{"compound": "O vacancy occupied by a single H atom in amorphous In-Ga-Zn-O (In:Ga:Zn = 1:3:2)", "system": "Fermi level at the conduction band minimum, against ½O2 and ½H2", "method": "HISS", "remark": "a learned potential made the glass; not checked against measurements", "site-to-site standard deviation of the formation energy in charge state +1 [eV]": 0.53}
{"compound": "beta-Si3N4", "space_group": "P63/m", "system": "As on Si's site, charge +1, no free-carrier scattering, 1e20 defects/cm³", "method": "PBEsol (partly with r²SCAN force constants) + T-matrix and Boltzmann transport", "remark": "the same calculation in r2SCAN missed its lab check on dopants that give free carriers; the defect's scattering is probably a little low; this method makes the pure crystal's conductivity far too high", "mode-averaged phonon-defect scattering rate at 2 THz with only the interatomic force constants (IFCs) perturbed [ns⁻¹]": 0.041, "mode-averaged phonon-defect scattering rate at 3 THz with only the interatomic force constants (IFCs) perturbed [ns⁻¹]": 0.50, "mode-averaged phonon-defect scattering rate at 4 THz with only the interatomic force constants (IFCs) perturbed [ns⁻¹]": 0.52, "mode-averaged phonon-defect scattering rate at 6 THz with only the interatomic force constants (IFCs) perturbed [ns⁻¹]": 2.7, "mode-averaged phonon-defect scattering rate at 8 THz with only the interatomic force constants (IFCs) perturbed [ns⁻¹]": 13, "mode-averaged phonon-defect scattering rate at 12 THz with only the interatomic force constants (IFCs) perturbed [ns⁻¹]": 38}